Calculated properties

Calculations on LiNb2In2 [I4/mmm] with PBEsol yield a volumetric mass density of 7.48 g/cm³ and a Fermi-level density of states of 0.35 per eV per atom.
With r2SCAN+rVV10, we obtain for barium monoferrite (BaFe2S4) a volumetric mass density of 4.02 g/cm³ and an E_coh per atom of 4.65 eV per atom.
Calculations on CsNbWO6 [Cc, no. 9] with r2SCAN yield a volumetric mass density of 5.92 g/cm³, a decomposition energy (negative if stable) of -33 meV per atom and an E_coh per atom of 6.22 eV per atom.
Calculations on MgCd(SCN)4 [I-4, no. 82] with r2SCAN yield a volumetric mass density of 2.19 g/cm³, a decomposition energy (negative if stable) of 207 meV per atom and an E_coh per atom of 4.74 eV per atom.